Crystal, Functional, Remark, per-path rate constant for hopping along the foot of the step at 25 °C [s⁻¹], per-path rate constant for hopping along the foot of the step at 100 °C [s⁻¹], per-path rate constant for hopping along the foot of the step at 250 °C [s⁻¹], per-path rate constant for hopping along the foot of the step at 400 °C [s⁻¹]
isolated Co adatom at the B-type step (triangular microfacet) on Ru(0001), transition-state theory on PBEsol, the same calculation in r2SCAN+rVV10 missed its lab check on barriers, 1500, 100000, 1.3e+07, 1.8e+08
Mn monomer at an A step (square microfacet) on Al(111), transition-state theory on PBEsol with r2SCAN+rVV10's prefactor, "the same calculation in r2SCAN+rVV10 missed its lab check on barriers; the adatom is metastable, as it's lower once it enters or rearranges the surface", 8800, 480000, 4.5e+07, 5.6e+08
isolated Au adatom at the B-type step (triangular microfacet) on Ti(0001), transition-state theory on r2SCAN+rVV10 with PBEsol's prefactor, this method missed its lab check on barriers, 4.6e+06, 5.5e+07, 9.2e+08, 4.4e+09
W monomer at an A step (square microfacet) on Ir(111), transition-state theory on r2SCAN+rVV10, this method missed its lab check on barriers, 1.3e-10, 4.1e-06, 0.57, 410